Calculated properties

We ran PBEsol on HSE06 geometries on C on Ge's site next to N on Ge's site in diamond-cubic Ge in Fd-3m (at the measured lattice, charge 0, spin 1/2, about C3v symmetry) and found that its summed spin population Σρ(C) is 0.32 electrons, its summed spin population Σρ(Ge) is 0.66 electrons and its summed spin population Σρ(N) is 0.01 electrons.

We ran PBEsol on HSE06 geometries on a complex of a Sr atom occupying a Zr lattice site and a C atom occupying an O lattice site (Sr_Zr–C_O) in monoclinic ZrO2 in P21/c (S = 1/2 center of charge -1 and roughly C1 symmetry, on the O site coordinated by 3 Zr at 2.09 Å on average) and found that its summed spin population Σρ(C) is 0.63 electrons, its summed spin population Σρ(O) is 0.25 electrons, its summed spin population Σρ(Sr) is 0.00 electrons and its summed spin population Σρ(Zr) is 0.12 electrons.

We ran r2SCAN on HSE06 geometries on a complex of a Mg atom occupying a Ga lattice site and a C atom occupying an O lattice site (Mg_Ga–C_O) in beta-Ga2O3 (0 charge state, total spin 1/2, 3-coordinate O site (average O–Ga distance 1.91 Å) and 6-coordinate Ga site (average Ga–O distance 2.00 Å), approximate point group C1) and found that its summed spin population Σρ(C) is 0.71 electrons, its summed spin population Σρ(Ga) is 0.03 electrons, its summed spin population Σρ(Mg) is 0.03 electrons and its summed spin population Σρ(O) is 0.23 electrons.

We ran PBEsol on HSE06 geometries on a Ru substitutional (Ru_C) in diamond (C) (S = 1/2 center, net charge -1, symmetry ~C3v) and found that its summed spin population Σρ(C) is 0.77 electrons and its summed spin population Σρ(Ru) is 0.24 electrons.